Simulation summary

formula	case	method	remark	ΔG at 25 °C from the lower to the upper of the two points defining the ωB97M-V barrier [kJ mol⁻¹]
the aqueous cleavage of the Zr-O bond of Zr(OH)2F-OZr(OH)3 (a cluster model of ZrO2) by OH⁻	3 further explicit waters, etchant at 1 mol/L, hydrolysis	B3LYP-D4/C-PCM	this method missed its lab check; the metal has fewer neighbors than in many solids, so may react far more easily than its film; the metal may hold too few waters; ωB97M-V's barriers on metals are below measured ones; forms with a further bridge, which can be much lower, were left out	51.0
aqueous cleavage of the Ge-O bond of GeH(GeH3)2-OH (a cluster model of germanium) by acid hydrolysis with H3O⁺	associative pathway, 3 additional explicit waters, etchant concentration 1 mol/L	B3LYP-D4/C-PCM	this method missed its lab check; rough, as its top isn't a saddle	25.7
the aqueous cleavage of the Zr-O bond of Zr(OH)3-OZr(OH)3 (a cluster model of ZrO2) by H2PO4⁻	3 further explicit waters, etchant at 1 mol/L, a path on which the metal first binds the new group	B3LYP-D4/C-PCM	this method missed its lab check; the metal has fewer neighbors than in many solids, so may react far more easily than its film; the metal may hold too few waters; ωB97M-V's barriers on metals are below measured ones; forms with a further bridge, which can be much lower, were left out	42.8
the aqueous cleavage of the Ga-O bond of Ga(OH)F(H2O)-OGa(OH)2(H2O) (a cluster model of Ga2O3) by HCl	3 further explicit waters, etchant at 1 mol/L, its parts already together, a path on which the metal first binds the new group	B3LYP-D4/C-PCM	this method missed its lab check; the metal has fewer neighbors than in many solids, so may react far more easily than its film; the metal may hold too few waters; ωB97M-V's barriers on metals are below measured ones; forms with a further bridge, which can be much lower, were left out	49.4
wet-chemical oxidation by aqueous ClO⁻ of the Ge-H bond in GeH₃-H	+3 explicit H2O, 1 M etchant, 1-step oxidation	B3LYP-D4/C-PCM	this method missed its lab check; B3LYP-D4 and ωB97M-V disagree, so the saddle may be misplaced; only the oxidant's O transfer was searched, and its Cl transfer may be much faster; ωB97M-V's barriers for Ge and SiGe are far above those from measured etch rates	96.4
oxidative attack by H₂O₂ on the Si–H bond of SiH(OH)₂-H in water	+3 explicit H2O, 1 M etchant, 1-step oxidation	B3LYP-D4/C-PCM	this method missed its lab check	111.0
the aqueous cleavage of the Si-Si bond of Si(OH)3-SiH2CH3 (a cluster model of carbon-doped silicon) by HF	3 further explicit waters, etchant at 1 mol/L, associative path	B3LYP-D4/C-PCM	this method missed its lab check	123.4
the aqueous cleavage of the Si-O bond of Si(OSiH3)(OH)2-OSiH3 (a cluster model of SiO2) by OH⁻	2 further explicit waters, etchant at 1 mol/L, associative path	B3LYP-D4/C-PCM	this method missed its lab check	70.3
H₃PO₄-mediated W–O bond scission in the WO₃ model cluster WO₂(OH)-OWO₂OH in water	1 additional explicit water molecule(s), 1 M etchant, pathway starting with coordination of the new group to the metal	B3LYP-D4/C-PCM	this method missed its lab check; the metal has fewer neighbors than in many solids, so may react far more easily than its film; the metal may hold too few waters; ωB97M-V's barriers on metals are below measured ones; forms with a further bridge, which can be much lower, were left out	52.8
Ge(GeH₃)₂(OH)-GeH₃ as a germanium cluster model, Ge-Ge bond oxidized by CH3CO3H(aq) with HF(aq)	stepwise oxidation by 1 molar preassociated etchant with 3 added explicit waters	B3LYP-D4/C-PCM	this method missed its lab check; ωB97M-V's barriers for Ge and SiGe are far above those from measured etch rates	73.6
the aqueous oxidation of the Si-H bond of Si(SiH3)2F-H (a cluster model of silicon) by H2O2 with F⁻	3 further explicit waters, etchant at 1 mol/L, its parts already together, multistep oxidation	B3LYP-D4/C-PCM	this method missed its lab check	61.6